Calculated properties

[PBEsol on rescaled r²SCAN geometries] scandium trialuminide in Pm-3m, isolated 3.07 nm thick (111) slab, 13 atomic layers thick, top surface covered by an ordered nitrogen overlayer at 3.5 atoms nm⁻², T = 300 K, current ∥ [10-1] (remark: not checked against measurements): G_ball/W = 14.1 G₀/nm, ballistic conductance per unit area = 0.357 ×10¹⁵ S/m², ballistic conductance per unit area relative to bulk = 0.620, CRTA conductivity divided by the bulk value at identical τ = 0.394, ballistic conductance relative to the clean film along the same crystal direction = 0.937
[r2SCAN] amorphous Ga-Zn-O with Ga:Zn = 1:1, O atom (bonded to 2 Ga and 1 Zn; 3.23 Å from the defect) at an O vacancy (charge 0; the missing O was bonded to 1 Ga and 3 Zn; nearest metals Zn at 1.5 Å, Ga at 1.7 Å, Zn at 1.8 Å, Zn at 2.5 Å and Ga at 3.3 Å) (remark: such values missed their lab check; a learned potential made the glass): C_Q(¹⁷O) = 5.23 MHz, EFG asymmetry parameter η = 0.24
[ωB97M-V//r²SCAN+rVV10] α-AlF3(01-12), five-coordinated site, reaction Al* + F* + Ga(NMe2)3(g) → Al(NMe2)* + GaF(NMe2)2(g) at a top Al atom (originally bonded to 5 F), A = 1.92 nm² per surface cell (remark: not checked against measurements; a state may be metastable): reaction energy of ligand uptake = 0.43 eV
[HSE06 on r²SCAN geometries] GaAs in F-43m, coherent twin boundary on (111), a rotation twin, under 3% tensile strain along the plane's normal, counting the work against that constant stress, repeated every 34 Å (remark: not checked against measurements; a shift away from the gap comes only from the repetition): calculated band gap reduction = 0.004 eV, valence-band offset relative to the perfect crystal (positive when the edge is higher) = 0.011 eV, ΔEc relative to the perfect crystal (positive = higher in energy) = 0.006 eV
[transition-state theory on rev-vdW-DF2//r²SCAN+rVV10] mono-Cl-terminated Si(100)-(2×1) (one Cl bonded to each dimer atom), etch step Cl2(g) → Cl (held as an anion, near the surface but with no covalent bond to it) + Cl (on the site's own Si and its neighbour Si), with the surface's Si-Si (the named bond) parted (the first reaction of Cl2 near the Si-Si dimer bond of (*Ge)2(*SiCl)SiCl; Ge in place of two of the site's Si neighbours), A = 1.18 nm² per surface cell (remark: r2SCAN+rVV10 missed its lab check on barriers; another bond may react more easily): log10 r (r in s⁻¹ per free site) from the gas phase at 1 Torr, 25 °C = -4.8, log10 r (r in s⁻¹ per free site) from the gas phase at 1 Torr, 250 °C = -1.7, log10 r (r in s⁻¹ per free site) from the gas phase at 1 Torr, 600 °C = 0.1, log10 of the kinetic constant in s⁻¹ for the adsorbed molecule passing over the barrier at 25 °C = 2.4, log10 of the kinetic constant in s⁻¹ for the adsorbed molecule passing over the barrier at 250 °C = 6.3
[r2SCAN] alpha-quartz silicon dioxide in P3_221, O(i) center, lowest-energy configuration for each charge state (remark: the supercell may bias an open shell's anisotropy; not checked against measurements): lowest principal value of the elastic dipole tensor for q = -1, EF = E_VBM (positive = expansive) = -2.0 eV, middle eigenvalue of the elastic dipole tensor, charge state -1, EF at the valence band maximum (positive for lattice expansion) = 1.6 eV, maximum eigenvalue of the elastic dipole tensor Pij for q = -1 and EF = E_VBM (positive = expansive) = 7.1 eV
[rev-vdW-DF2] splitting of surface-bound HCN into surface-bound CN and one hydrogen adatom on the silicon/titanium-terminated (131) face of C54 TiSi2 (a-axis shortest, c-axis longest) (remark: this method missed its lab check): transition-state energy relative to the gas-phase reactant = -1.38 eV
[PBE0-D3(BJ)//ωB97X-D3(BJ)] the gas-phase ligand exchange SiH2I2 + Al(C2H5)3 → SiHI2CH2CH3 + AlH(C2H5)2 (remark: not checked against measurements): activation enthalpy at 298 K relative to the separated reactants on the singlet surface = 34.9 kJ/mol
[ωB97X-D3(BJ)] gaseous BaMe⁺, singlet, cation of: methylbarium: Ba-C internuclear distance = 2.515 Å
[r²SCAN+rVV10//rev-vdW-DF2] elementary step CH2CHCHCH2O* + O* → CH2CHCHCHO* + OH* on Rh(111) (remark: the same calculation in rev-vdW-DF2 missed its lab check; a lower path, on which other bonds change too, may exist; only an estimate, as no saddle converged; the slab's lower magnetic state isn't used): ETS − EIS, with the reactants adsorbed separately as the initial state = 1.27 eV
[rev-vdW-DF2] the reaction Si(CH3)(OH)* → SiCH3* + OH* on Ru(0001) (remark: this method missed its lab check): ETS − EIS, with the adsorbed reactant as initial state = 0.68 eV
[HSE06] 3C-silicon carbide in F-43m, N(i) center, 3C polytype, charge 0, spin 1/2, about C2v symmetry, nucleus: Si with 4 C at 1.85 to 1.89 Å, 4.41 Å from the atom with the most spin, mean of 4 alike (remark: the isotropic part lacks core polarization): weakest principal silicon-29 hyperfine coupling = -6.90 MHz, ²⁹Si hyperfine parameter A2 (principal values ordered by magnitude) = -6.98 MHz, largest-magnitude principal value of the ²⁹Si hyperfine tensor = -10.2 MHz
[PBEsol] B solute diffusion in the bcc W lattice (remark: the same calculation in r2SCAN missed its lab check): Ea (diffusion, incl. any defect formation) = 1.60 eV
[rev-vdW-DF2] dissociation of MoO(NH)* into MoO* and NH* on Mo/N-terminated β-Mo2N(001): Mo-N separation at the saddle point for the dissociating bond = 2.84 Å, ν‡ (magnitude of the imaginary frequency, fixed slab) = 90 1/cm, q_Bader(ads) at the TS = -1.18 e, ΔE_ZPE‡ for the forward reaction = -0.03 eV
[r²SCAN with half a core hole] amorphous indium gallium zinc oxide with an atomic ratio of In:Ga:Zn = 5:1:6, O atom (neighbours Ga at 1.85 Å (which has 4 O), Zn at 2.03 Å (4 O), In at 2.13 Å (5 O); 3.26 Å from the defect) at an O vacancy (charge +2; the missing O was bonded to 3 In; nearest metals In at 2.3 Å, In at 2.5 Å, In at 3.0 Å, In at 3.2 Å and In at 3.3 Å) (remark: such values missed their lab check; a learned potential made the glass; includes a lasting rearrangement of the glass): O K-edge NEXAFS onset shift referenced to the same atom without the defect = -0.53 eV, O K-edge XANES centroid shift (same atom, with defect minus without) = 0.27 eV
[r2SCAN] amorphous indium gallium zinc oxide with an atomic ratio of In:Ga:Zn = 4:1:1, In atom (bonded to 6 O; 3.60 Å from the defect) at interstitial H (charge -1; as H on metal; nearest metals In at 1.9 Å, In at 2.1 Å, In at 2.9 Å, In at 3.0 Å and Zn at 3.4 Å) (remark: such values missed their lab check, which had only other elements; a learned potential made the glass; usually not the lowest form at this charge; the sign means little, as η is near 1): ¹¹⁵In NMR quadrupolar coupling parameter C_Q = -241 MHz, EFG asymmetry parameter η = 0.98